First-principles data

Compound	Symmetry	Case	Functional	Remark	Result
HfCl4 adsorbed on Ru(0001)-(2×2)-O with 0.25 ML O in hcp hollows	-	coverage 0.99 per nm², intact	rev-vdW-DF2	not checked against measurements	electronic adsorption energy ΔE_ads, exothermic negative -2.34 eV
zinc blende AsIn	-	Li(i), with the pure elements as reservoirs	hybrid DFT (HSE06)	a lower state may be missing; not checked against measurements	midgap formation energy -1.16 eV; favoured charge state with the Fermi energy at the middle of the band gap 1 e; formation energy at the VBM for charge state +1 -1.38 eV
amorphous In-Zn oxide (In:Zn = 1:3)	-	Zn atom (bonded to 4 O; 3.56 Å from the defect) at interstitial H (charge -1; as H on metal; nearest metals Zn at 1.6 Å, Zn at 1.8 Å, Zn at 1.8 Å, Zn at 2.5 Å and Zn at 3.3 Å)	LAK on r2SCAN geometries	such values missed their lab check; a learned potential made the glass; usually not the lowest form at this charge	C_Q (e²qQ/h) of ⁶⁷Zn -14.3 MHz
CH3NC adsorbed on Ru/Si-terminated CsCl-type RuSi(110)	-	-	RPBE//rev-vdW-DF2	the same calculation in rev-vdW-DF2 missed its lab check	formation energy w.r.t. CH4(g) + NH3(g) + H2(g) 3.17 eV
amorphous In-Ga oxide (In:Ga = 1:1)	-	O atom (bonded to 2 In and 1 Ga at 1.83 to 2.10 Å), defect-free, quenched sample 4	r2SCAN with semicore states	such values missed their lab check; a learned potential made the glass	C_Q(¹⁷O) 4.91 MHz
non-crystalline SiO2 carrying 4.1 OH per nm² of surface	-	Si atom (in C3H9OSi; bonded to O and 2 C, and to O of the surface) of the adsorbed product of the step O-H* + SiMe3(OMe) → O-SiMe2(OMe)* + CH4, coverage 0.69 per nm²	r2SCAN on r2SCAN+rVV10 geometries	one small patch, and a learned potential made the glass; the surface is metastable, as it has a lower form; the product may have lower forms	Bader charge on Si in the ground state 3.00 e; atoms-in-molecules (AIM) charge on Si with the core vacancy present and its charge counted 2.60 e; adsorbate Bader electron gain in the core-hole state (overstates charge transfer) 0.21
TiP-type HfAs	P63/mmc	r2SCAN structure	PBEsol + Boltzmann transport with a constant mean free path	the same calculation in r2SCAN missed its lab check	apparent carrier concentration from the magnitude of the mean Hall coefficient at 295 K 0.529 ×10²² cm⁻³; μH(295 K) per nm of mean free path 4.11 cm²/Vs
layered hexagonal (held flat) Al0.83Sc0.17N with compensating vacancies on 4.17% of the cation sites and compensating vacancies on 4.17% of the N sites	-	stress-free, one quasi-random Al38Sc8N46 cell	r2SCAN+rVV10	-	mean atomic charge of Al from Bader analysis 2.51 e; mean atomic charge of Sc from Bader analysis 1.87 e; mean atomic charge of N from Bader analysis -2.40 e